Calculated properties

DFT-PBEsol gives Gd2 Pb1 Pd2 [P4/mbm] a calculated bandgap of 0.00 eV.
AM05 gives Hf1 Ta1 [P4/mmm] an atomic volume of 19.5 Å3/atom.
PET-OMat-S (machine-learned potential) gives Ge3 Si2 Sn5 [Cm] (under biaxial strain of +1% in the (001) plane, other dimensions fixed) a strain energy Es of 2.026 meV per atom and a direction-averaged in-plane stress σip (positive for tension) of 1.081 GPa.
DFT-PBE predicts that Pb3WO5BrCl [Cmcm] has a reciprocal of the direction-averaged inverse hole effective mass of 0.887 m₀.
DFT-PBE gives C2 Ga1 V1 [P3m1] (-2.25% [0001] uniaxial strain) an a-axis lattice constant of 3.320 angstrom, a unit cell dimension c of 15.18 angstrom, a ρ_calc of 4.972 g/cm^3, a mean nearest-neighbor separation of 1.913 angstrom, a minimum distance from C to its nearest neighbors of 1.823 angstrom and a largest C–ligand distance in the first coordination shell of 2.119 angstrom.
LDA+SOC gives S1 Se1 Sn1 [P-6m2] a near-Fermi-level density of states (DOS, window half-width ≈ 0.2 eV) of 0.415 states/eV per atom.
PET-OMat-S (machine-learned potential) gives La1 Rb1 Si4 [Pmmm] an E_form of -0.22 eV atom⁻¹.
MACE-MPA-0 (machine-learned potential) gives Pb4 Pd1 [Ccce] (-1% [010] uniaxial strain) a strain energy Es of 0.303 meV per atom and a tension-positive uniaxial stress of -0.340 GPa.